Simulation summary

r²SCAN predicts that hexagonal Ba3Si5 (P-62m) (lattice fixed to that of Sr3Si5) has a DOS near EF (about ±0.2 eV) of 0.328 states/eV per atom.
AM05 gives orthorhombic Nb2Ta2AsN3 (Pmm2) a DOS near EF (about ±0.2 eV) of 0.110 states/eV per atom.
PBEsol+SOC predicts that Ti3FeAl4 (P4/mmm) (on the lattice of Mn3FeAl4) has a DOS near EF (about ±0.2 eV) of 0.841 states/eV per atom.
WC predicts that cubic SnZnAgRu (F-43m) (lattice fixed to that of RuRhZnSn) has a DOS near EF (about ±0.2 eV) of 0.523 states/eV per atom and a mean carrier speed at the Fermi energy of 6.134 10⁵ m/s.
HSE06 predicts that LaNi2Si (R-3m) (remark: doubtful: the average over energy may be far from the value at the Fermi level itself, and can even change the other way) has a DOS near EF (about ±0.2 eV) of 0.451 states/eV per atom.
LAK predicts that cubic CuAgSb (F-43m) ((001) plane strained biaxially by -3%) has a DOS near EF (about ±0.2 eV) of 0.368 states/eV per atom, a mean carrier speed at the Fermi energy of 9.044 10⁵ m/s and a ⟨σ∥⟩ (tension positive) of -2.292 GPa.
r2SCAN+SOC gives orthorhombic AlIn3P3N (Pmm2) a DOS near EF (about ±0.2 eV) of 0.023 states/eV per atom.
HISS predicts that orthorhombic NbTa2Si (Ama2) has a DOS near EF (about ±0.2 eV) of 0.820 states/eV per atom.
EV93 predicts that VMn3 (Pm-3m) has a DOS near EF (about ±0.2 eV) of 1.502 states/eV per atom and a mean carrier speed at the Fermi energy of 3.480 10⁵ m/s.
PBEsol gives orthorhombic Ga (gallium) (Cmcm) (12 GPa) a DOS near EF (about ±0.2 eV) of 0.315 states/eV per atom.
PBEsol gives cubic WMgF6 (Fm-3m) (remark: doubtful: the average over energy may be far from the value at the Fermi level itself, and can even change the other way) a DOS near EF (about ±0.2 eV) of 1.789 states/eV per atom.
LDA+SOC predicts that α-ThSi2-type lanthanum digermanide (I41/amd) (+1.5% [001] uniaxial strain) (remark: doubtful) has a DOS near EF (about ±0.2 eV) of 0.383 states/eV per atom.